When a surface Ir atom (bonded to 9 Ir, and to N of the adsorbate; 0.1 Å above the adsorbate-free surface's top heavy atom) beside intact adsorbed pyridine on clean Ir(111) surface (areal coverage of 0.98 per square nanometer) is calculated with r2SCAN ΔSCF on r2SCAN+rVV10 geometries (remark: its lab check passed, but had no case like this), the core-level Ir 4f7/2 binding energy (from the Fermi level, calibrated to one measured line) is 60.50 eV, the core-level Ir 4f7/2 binding-energy shift (relative to the substrate's own line) is -0.31 eV, the initial-state part of the Ir 4f7/2 shift (relative to the substrate's own line) is -0.36 eV and the final-state (screening) part of the Ir 4f7/2 shift (relative to the substrate's own line) is 0.05 eV. When the ligand transfer F* + Hacac → acac* + HF, which hands acac to a top Al atom (originally bonded to 2 O and 2 F) on F-covered amorphous Al<sub>2</sub>O<sub>3</sub> (7.2 F atoms/nm²) (1.11 nm² surface cell) is calculated with ωB97M-V//r2SCAN+rVV10 (remark: not checked against measurements; one patch of a glass that a learned potential made; the surface is metastable, as it has a lower form), the adsorption energy before reaction (negative if bound) is -1.76 eV, the reaction energy (from the separated reactants to the separated products) is -0.61 eV, the reaction energy (from the separated reactants to the adsorbed products, before desorption) is -0.55 eV, the desorption energy of the gaseous product is -0.05 eV and the reaction energy (from the separated reactants to the separated products, in the surface's lowest form found) is -0.84 eV. We ran r2SCAN+rVV10//rev-vdW-DF2 on the reaction TiBr2* + H* → TiBr* + HBr* on Si-terminated C54-TiSi2(111) (remark: this method puts whole depositions too far uphill) and found that its reaction energy (each species adsorbed separately) is 1.43 eV. When the gas-phase dissociative ionization e⁻ + BMe2(CH2tBu) → BMe(CH2tBu)⁺ + CH3 + 2 e⁻ is calculated with ωB97M-V//ωB97X-D3(BJ) (remark: not checked against measurements), the thermochemical threshold energy at 0 K is 10.00 eV. We ran r2SCAN on a neutral Ti vacancy in Ti2N (P42/mnm) (remark: not checked against measurements) and found that its formation energy (against bulk Ti) is 3.86 eV. When an isolated neutral I–Pt atom pair (lowest potential curve found, separated-atom asymptote set to zero) is calculated with scalar-relativistic PBE0 (remark: not checked against measurements; lacks spin-orbit coupling, which matters here), the interaction energy (2 Å apart) is -0.270 eV and the interaction energy (2.2 Å apart) is -2.403 eV. We ran HSE06 on r2SCAN geometries on an O atom (bonded to 1 In, 1 Ga and 1 Zn; to 1 In and 2 Ga without the defect; 2.10 Å from the defect) at an O vacancy holding one H (charge +1; as H on metal; the missing O was bonded to 1 Ga and 2 Zn; nearest metals Ga at 1.6 Å, Zn at 2.0 Å, Zn at 2.1 Å, Zn at 3.4 Å and Ga at 3.6 Å) in amorphous InGaZnO<sub>4</sub> with a low mass density of 5.24 g cm⁻³ (remark: such values missed their lab check; a learned potential made the glass) and found that its quadrupole coupling C_Q of ¹⁷O is 4.61 MHz. We ran HSE06 on 1T-PtSe<sub>2</sub> (monolayer, free-standing), defect: H adatom (remark: such sites, shapes and spins missed their lab check) and found that its net spin moment (charge +1) is 0.0 μB, its distance from the H atom to its nearest neighbour, Se (charge +1) is 1.48 Å, its height of the H atom above the sheet's outer atomic plane (charge +1) is 1.39 Å, its Bader charge of the H atom (charge +1) is -0.01 e, its net spin moment (charge 0) is 1 μB and its distance from the H atom to its nearest neighbour, Se (charge 0) is 1.49 Å. When the aqueous conversion of [HfCl(OH)2(H2O)4]⁺ (pentagonal bipyramidal, singlet) to [HfCl(OH)2(H2O)3]⁺ (octahedral, singlet) (balanced with H2O(l)) is calculated with r2SCAN-D4/SMD//B3LYP-D4 with no outer waters (remark: not checked against measurements), the standard Gibbs energy change at 25 °C is -9.1 kJ/mol. When Ga on Si's site next to N on O's site in α-quartz SiO2 (P3221) (charge +1, spin 1/2, about C1 symmetry, nucleus: O with 2 Si at 1.58 to 1.61 Å, 3.55 Å from the atom with the most spin) is calculated with HSE06, the isotropic ¹⁷O hyperfine coupling a is -1.38 MHz, the axial ¹⁷O hyperfine coupling b (A∥ = a + 2b) is -1.86 MHz, the quadrupole coupling eQVzz/h of ¹⁷O is -5.25 MHz, the field-gradient asymmetry η is 0.30, the net spin on the atom (in its Voronoi cell) is 0.009 electrons and the net p spin on the atom (in its PAW sphere) is 0.008 electrons. When Mo(CO)6 adsorbed on amorphous HfO<sub>2</sub> with 6.7 OH per 100 Å² of surface (in-plane cell area 1.19 nm², pressure of the gas 10 Pa) is calculated with transition-state theory on HSE06-D3(BJ)//r2SCAN+rVV10 (remark: not checked against measurements; one patch of a glass that a learned potential made), the log10 of the equilibrium fractional coverage by the intact molecule, ignoring reactions (250 °C) is -4.4. We ran scalar-relativistic Hartree-Fock on an isolated neutral Fe–Pd atom pair (lowest state identified, atoms colliding head-on, vs. initial relative kinetic energy) (remark: not checked against measurements) and found that its distance of closest approach (at 1000 eV) is 0.603 Å and its distance of closest approach (at 3000 eV) is 0.427 Å. When the elementary step SiI<sub>3</sub>N(CH<sub>3</sub>)<sub>2</sub>* + * → N(CH<sub>3</sub>)<sub>2</sub>* + SiI<sub>3</sub>* on Si-terminated TaSi<sub>2</sub>(10-12) is calculated with rev-vdW-DF2 (remark: this method missed its lab check; only an estimate, as no saddle converged; further bonds break past the saddle), the activation barrier from the adsorbed reactant is 0.07 eV and the energy of the transition state relative to the gas-phase reactant is -0.88 eV. When Al(N(CH<sub>3</sub>)<sub>2</sub>)2F* on CoAl(110) with mixed Al/Co termination is calculated with optB88-vdW//rev-vdW-DF2 (remark: the same calculation in rev-vdW-DF2 missed its lab check), the adsorption energy (negative if bound) is -2.71 eV and the formation energy (against Al(s), CH4(g), NH3(g), HF(g) and H2(g)) is -1.08 eV. We ran rev-vdW-DF2 on the ALD surface step HI* + Cl* → HCl* + I* on Ru(0001) with 7.9 nm⁻² of preadsorbed Cl (surface cell area 1.02 nm²) (remark: this method missed its lab check on clean surfaces' barriers; the barrier may be too high, as the path starts above the reactants' lowest state; it binds differently on the clean surface) and found that its energy of the transition state less that on the clean surface, both relative to the gas is 2.79 eV. We ran rev-vdW-DF2 on the reaction Cu(dmap)2* → Cu(CH3N(CH3)CH2CH(CH2)O)(dmap)* + H* on Al-terminated θ-CuAl2(001) precovered with 1.6 dmap per nm² (1.83 nm² cell, dmap: 1-dimethylamino-2-propoxide) (remark: this method missed its lab check on clean surfaces' barriers; the layer rearranges into a higher form than its reference, and a lower one may exist; the surface itself rearranges; a lower path, on which other bonds change too, may exist) and found that its activation barrier from the adsorbed reactant is 2.34 eV. When the (100) 180° domain wall in tetragonal KNbO<sub>3</sub> (-1% in-plane biaxial strain, polar axis out of plane) is calculated with r2SCAN (remark: not checked against measurements), the wall energy is 19.6 mJ/m² and the change in polarization across the wall is 99.1 μC/cm². When the surface reaction Al(CH<sub>3</sub>)<sub>2</sub>ClF(ads) + TiF<sub>3</sub>(ads) → Ti(CH<sub>3</sub>)F<sub>3</sub>(ads) + Al(CH<sub>3</sub>)ClF(ads) on Al-terminated Al<sub>3</sub>Ti(110) is calculated with harmonic transition-state theory on r2SCAN+rVV10//rev-vdW-DF2 (remark: the same calculation in rev-vdW-DF2 missed its lab check on barriers), the log10 of the backward rate constant in s⁻¹ (300 °C, per site at unit coverages) is -3.8. When the water-solvated [Cu(C<sub>6</sub>H<sub>4</sub>N<sub>3</sub>)(H<sub>2</sub>O)] complex (linear, singlet, ligand bound by 1 ring N; ligand, in any protonation state: benzotriazole) is calculated with B3LYP-D4/C-PCM with no outer waters, the highest harmonic wavenumber is 3798 cm-1. When a W-for-Hf substitution in HfO<sub>4</sub>Zr (Pc) (total magnetic moment 1 μB for q = +1 and 2 μB for q = 0) is calculated with r2SCAN (remark: the host also self-traps holes; from an extrapolated curve; such barriers missed their lab check, and real ones can be far lower), the classical capture barrier from the configuration-coordinate curves (hole capture at charge 0) is 1.13 eV. When Ni_1 on Al(111) (no chemical reaction with the support) is calculated with RPBE (remark: the same calculation in r2SCAN+rVV10 missed its lab check), the binding energy against the free atom (positive if bound) is 3.66 eV. When a vacancy of Ti in anatase TiO2 (I41/amd) (charge -3, spin 1/2, about C2v symmetry, nucleus: Ti with 6 O at 1.80 to 2.16 Å, 1.98 Å from the atom with the most spin, mean of 2 alike) is calculated with PBEsol on HSE06 geometries (remark: this charge is never the stable one), the isotropic ⁴⁷Ti hyperfine coupling a is 3.43 MHz, the axial ⁴⁷Ti hyperfine coupling b (A∥ = a + 2b) is -0.13 MHz, the quadrupole coupling eQVzz/h of ⁴⁷Ti is -16.5 MHz and the net spin on the atom (in its Voronoi cell) is -0.028 electrons. When slip by 1/6[11-2] on (111) in ZnTe (F-43m) (in the glide set, with 2×10²⁰ free electrons per cm³) is calculated with HSE06 on r2SCAN geometries (remark: not checked against measurements), the unstable stacking fault energy (relaxed only along the normal) is 609 mJ/m² and the fault energy after the whole slip (relaxed only along the normal) is 20.3 mJ/m². When gaseous Ru(PH3) (name: (phosphine)ruthenium) is calculated with binary-encounter-Bethe (BEB) theory on Hartree-Fock orbitals with an ωB97M-V threshold (remark: not checked against measurements; Hartree-Fock's electronic state may differ from DFT's; a species has a lower, rearranged form), the electron-impact ionization rate coefficient (Maxwellian electrons, kT = 2 eV) is 1.4e-15 m³/s, the electron-impact ionization rate coefficient (Maxwellian electrons, kT = 3 eV) is 6.3e-15 m³/s, the electron-impact ionization rate coefficient (Maxwellian electrons, kT = 5 eV) is 2.6e-14 m³/s and the electron-impact ionization rate coefficient (Maxwellian electrons, kT = 10 eV) is 9.5e-14 m³/s. We ran r2SCAN+rVV10 on AlN(10-10), with one NH2 on each top Al and one H on each top N, after adsorbing 1.1 HCl per nm² (0.93 nm² surface cell) and found that its number of broken back bonds in the cell is 0.0. We ran B2GP-PLYP-D3(BJ)//ωB97X-D3(BJ) on the Cl-loss channel forming ScCl(SH)⁻ in DEA to gaseous ScCl<sub>2</sub>(SH) (remark: not checked against measurements) and found that its thermochemical threshold energy at 0 K is 3.78 eV. We ran r2SCAN-D4/SMD//B3LYP-D4 with 12 explicit outer waters on the aqueous equilibrium [Co(NH3)3(H2O)3]²⁺ ⇌ [Co(NH3)3(OH)]⁺ + 2 H2O + H⁺ (remark: the same calculation in ωB97M-V/SMD missed its lab check; the method's mean absolute error on like measurements is 2.6 log units) and found that its pKa at 25 °C is 9.6. We ran PBE0-D3(BJ)/SMD//B3LYP-D4 on the reaction GeH(GeH<sub>3</sub>)F-GeH<sub>3</sub> + OH⁻ (Ge-Ge cleavage, aqueous, Ge cluster model) (microsolvated by 3 extra waters, 1 mol/L etchant, associative route) (remark: this method missed its lab check; the change with temperature is unreliable; ωB97M-V's barriers for Ge and SiGe are far above those from measured etch rates) and found that its log10 of the Eyring rate per bond in s⁻¹ (80 °C, 1 mol/L of etchant) is -0.6. We ran r2SCAN on a F-for-Si substitution in FeSi-type RuSi and found that its unpaired electrons (charge +1) is 0.0, its unpaired electrons (charge 0) is 1, its unpaired electrons (charge -1) is 0.0 and its local moment on the F atom (charge 0, in its PAW sphere) is 0.03 μB. When an isolated neutral Ni–Ba atom pair (lowest state identified, atoms colliding head-on, vs. initial relative kinetic energy) is calculated with scalar-relativistic MP2 (remark: not checked against measurements), the distance of closest approach (at 30 eV) is 1.316 Å, the distance of closest approach (at 100 eV) is 1.078 Å, the distance of closest approach (at 300 eV) is 0.865 Å, the distance of closest approach (at 1000 eV) is 0.636 Å and the distance of closest approach (at 3000 eV) is 0.4557 Å. We ran DD-PBE0 on HSE06 geometries on the vacancy-As pair (v<sub>Si</sub>–As<sub>Si</sub>) in 4H-CSi (4H polytype, charge -2, spin 1/2, on the quasi-cubic site of Si and the quasi-cubic site of Si, about C1 symmetry, nucleus: C with 3 Si at 1.78 Å, 3.38 Å from the atom with the most spin) and found that its isotropic ¹³C hyperfine coupling a is 22.5 MHz, its axial ¹³C hyperfine coupling b (A∥ = a + 2b) is 11.8 MHz and its net spin on the atom (in its Voronoi cell) is 0.125 electrons. When one Kr atom in phosphorus-doped oxide (PSG) with 1 P per 8 Si (Si<sub>32</sub>P<sub>4</sub>O<sub>74</sub> cell) (at the bottleneck of one simulation cell, within a ring of 11 Si, 1 P and 12 O, centered 2.07 Å from the nearest atom of the unperturbed glass, shortest contact Kr···O 2.65 Å) is calculated with r2SCAN+rVV10 (remark: not checked against measurements; the glass is a bond-switching model), the barrier to permeation (highest point of the easiest path through the glass, relative to the free gas) is 1.37 eV, the barrier to diffusion (highest point of the easiest path through the glass, relative to the lowest site) is 1.70 eV and the zero-point correction to the barrier to permeation is 0.02 eV.